Computed values

When a film of Sb₂Te(0001) on hexagonal MoS₂(0001) is calculated with r2SCAN+rVV10 with HSE06 band edges (remark: this method failed a lab check: a barrier's change between two metals on one substrate), the electron injection barrier is 0.263 eV and the hole injection barrier is 1.18 eV.
When monolayer InSe on NbS2 is calculated with r2SCAN+rVV10 with HSE06 band edges (remark: this method failed a lab check: a barrier's change between two contacts, against spectra), the electron injection barrier is 1.81 eV and the hole injection barrier is 0.598 eV.
We ran r2SCAN with HSE06 band edges on SrGe on Ge(111) and found that its electron injection barrier is 0.744 eV and its hole injection barrier is -0.0913 eV.
When a film of CoSn(0001) on rhombohedral Al₂O₃(011̄2) is calculated with r2SCAN+rVV10 with HSE06 band edges (remark: this method failed a lab check: a barrier's change between two metals on one substrate), the electron injection barrier is 3.93 eV and the hole injection barrier is 4.27 eV.
When a film of MnPt(101) on La₂Pd₂O₅(110) is calculated with r2SCAN+rVV10 with HSE06 band edges (remark: this method failed a lab check: a barrier's change between two metals on one substrate), the electron injection barrier is 0.686 eV and the hole injection barrier is 2.17 eV.
We ran r2SCAN+rVV10 with HSE06 band edges on monolayer HfSe2 on Mo(110) (remark: this method failed a lab check: a barrier's change between two contacts, against spectra) and found that its electron injection barrier is 0.224 eV and its hole injection barrier is 0.912 eV.
We ran r2SCAN+rVV10 with HSE06 band edges on a film of HfB₂(101̄1) on BaAgSb(101̄0) (remark: this method failed a lab check: a barrier's change between two metals on one substrate) and found that its electron injection barrier is 0.467 eV and its hole injection barrier is -0.112 eV.
We ran r2SCAN+rVV10 with HSE06 band edges on monolayer WSi2N4 on CoSi2(111) (remark: this method failed a lab check: a barrier's change between two contacts, against spectra) and found that its electron injection barrier is 1.88 eV and its hole injection barrier is 0.815 eV.
We ran r2SCAN with HSE06 band edges on SiGe(110) covered by Nb (remark: this method failed a lab check: a barrier's change between two contacts on one III–V crystal; this method failed a lab check: a barrier's change between two nitrides or other such compounds on Si or Ge) and found that its electron injection barrier is 0.732 eV and its hole injection barrier is 0.302 eV.
We ran r2SCAN+rVV10 with HSE06 band edges on Cu(001) on ZrO2(110) (polar orthorhombic hafnia structure) and found that its electron injection barrier is 2.13 eV. Experiment gives Cu on ZrO2 a Schottky barrier for electrons of 3.25 eV (ALD film on (100) Si, internal photoemission).
When the Sn(101)/single-layer antimonene junction is calculated with r2SCAN+rVV10 with HSE06 band edges (remark: this method failed a lab check: a barrier's change between two contacts, against spectra), the electron injection barrier is 0.728 eV and the hole injection barrier is 0.741 eV.
We ran r2SCAN+rVV10 with HSE06 band edges on a film of Cd(101̄0) on YCuO₂(101̄0), fit 2 (remark: this method failed a lab check: a barrier's change between two metals on one substrate) and found that its electron injection barrier is 1.63 eV and its hole injection barrier is 2.30 eV.
We ran r2SCAN with HSE06 band edges on GaAs(001) covered by Ru (remark: this method failed a lab check: a barrier's change between two contacts on one III–V crystal; this method failed a lab check: a barrier's change between two nitrides or other such compounds on Si or Ge) and found that its electron injection barrier is 0.674 eV and its hole injection barrier is 0.551 eV. Experiment gives Ru on GaAs a Schottky barrier for electrons of 0.87 eV (300 K, n-type; average where reported values spread).
We ran r2SCAN+rVV10 with HSE06 band edges on the NiAl(110)/Zr-terminated CaZrO₃(010) interface and found that its electron injection barrier is 2.09 eV.
We ran r2SCAN+rVV10 with HSE06 band edges on a film of Al(100) on NdOCl(001) (remark: this method failed a lab check: a barrier's change between two metals on one substrate; 4f levels left out) and found that its electron injection barrier is 1.98 eV and its hole injection barrier is 3.96 eV.
When a film of Sn(110) on SrZnF₄(101) is calculated with r2SCAN+rVV10 with HSE06 band edges (remark: this method failed a lab check: a barrier's change between two metals on one substrate), the electron injection barrier is 2.61 eV and the hole injection barrier is 5.05 eV.
When the Rh(111)/α-cristobalite-structured SiO₂(001) interface is calculated with r2SCAN+rVV10 with HSE06 band edges, the electron injection barrier is 3.76 eV.
When a film of Hf(101̄0) on Ca₃BN₃(110) is calculated with r2SCAN+rVV10 with HSE06 band edges (remark: this method failed a lab check: a barrier's change between two metals on one substrate), the electron injection barrier is -0.0962 eV and the hole injection barrier is 1.39 eV.
When TiSi2 on BP(110) is calculated with r2SCAN with HSE06 band edges (remark: this method failed a lab check: a barrier's change between two contacts on one III–V crystal; this method failed a lab check: a barrier's change between two nitrides or other such compounds on Si or Ge), the electron injection barrier is 1.16 eV and the hole injection barrier is 0.783 eV.
When a film of Pt(111) on NaRhO₂(0001), fit 2 is calculated with r2SCAN+rVV10 with HSE06 band edges (remark: this method failed a lab check: a barrier's change between two metals on one substrate), the electron injection barrier is 2.08 eV and the hole injection barrier is 1.17 eV.
When a film of NbSe₂(0001) on SiC(110) [F4̄3m] is calculated with r2SCAN+rVV10 with HSE06 band edges (remark: this method failed a lab check: a barrier's change between two metals on one substrate), the electron injection barrier is 1.01 eV and the hole injection barrier is 1.22 eV.
We ran r2SCAN+rVV10 with HSE06 band edges on the Cu(111)/single-layer MoSSe (Se side down) junction (remark: this method failed a lab check: a barrier's change between two contacts, against spectra) and found that its electron injection barrier is 0.693 eV and its hole injection barrier is 1.25 eV.
We ran r2SCAN+rVV10 with HSE06 band edges on a film of Cr(100) on ZnSe(100), fit 2 (remark: this method failed a lab check: a barrier's change between two metals on one substrate) and found that its electron injection barrier is 1.37 eV and its hole injection barrier is 0.971 eV. Experimentally, Cr on ZnSe has a Schottky barrier for electrons of 1.26 eV (Cr/Au contact, vapour-phase-grown ZnSe).
When the NiTe₂/single-layer arsenene junction is calculated with r2SCAN+rVV10 with HSE06 band edges (remark: this method failed a lab check: a barrier's change between two contacts, against spectra), the electron injection barrier is 0.882 eV and the hole injection barrier is 1.22 eV.
We ran r2SCAN+rVV10 with HSE06 band edges on the Bi(0001)/corundum-structured Al₂O₃(112̄0) interface and found that its electron injection barrier is 2.84 eV.
We ran r2SCAN+rVV10 with HSE06 band edges on Fm-3m Ag(111) on Pmn21 Cu2CdSiSe4(010) (remark: this method failed a lab check: a barrier's change between two metals on one substrate) and found that its electron injection barrier is 0.363 eV and its hole injection barrier is 1.21 eV.
We ran r2SCAN+rVV10 with HSE06 band edges on the Pt(111)/MgTiO₃(0001) interface and found that its electron injection barrier is 3.20 eV.
We ran r2SCAN+rVV10 with HSE06 band edges on a film of Nb(110) on Ba₂MgWO₆(110) (remark: this method failed a lab check: a barrier's change between two metals on one substrate) and found that its electron injection barrier is 0.185 eV and its hole injection barrier is 4.10 eV.
When the Bi(0001)/Sn-terminated CaSnO₃(010) interface is calculated with r2SCAN+rVV10 with HSE06 band edges, the electron injection barrier is 1.53 eV.
When a film of NiSi(011) on V₂O₅(001) is calculated with r2SCAN+rVV10 with HSE06 band edges (remark: this method failed a lab check: a barrier's change between two metals on one substrate), the electron injection barrier is 0.308 eV and the hole injection barrier is 2.53 eV.
We ran r2SCAN+rVV10 with HSE06 band edges on a film of hexagonal C(0001) on Li₃P(0001) (remark: this method failed a lab check: a barrier's change between two metals on one substrate) and found that its electron injection barrier is 1.02 eV and its hole injection barrier is 0.262 eV.
When P63/mcm Zr5Si3(10-10) on P63mc GaN(11-20) is calculated with r2SCAN+rVV10 with HSE06 band edges (remark: this method failed a lab check: a barrier's change between two metals on one substrate), the electron injection barrier is 1.07 eV and the hole injection barrier is 2.13 eV.